DFT results

With optPBE-vdW, we obtain for In4Al4P6SbAs [Cm] (remark: doubtful: it includes the strain energy of another functional's geometry) an energy of mixing from In2Al2P3Sb and In2Al2P3As in the R3m structure of 2.491 meV/atom.
Experiment gives undoped CdS (sphalerite, F-43m) a band gap of 2.4 eV. With r²SCAN, we obtain for Ni substituting for Cd in zinc-blende CdS [F-43m] (1 in 16) a calculated widest gap near the Fermi level of 0.798 eV and a calculated gap between filled and empty levels of 0.000 eV.
Calculations on a (010)-oriented surface of MnOF₂ [P2₁/c, #14] (12.3 Å thin film) with GGA-PBEsol yield a surface energy of 0.21 J/m².
With r²SCAN, we obtain for Rb2InBiBr5Cl [P1] a volume of 39.1 Å³ per atom.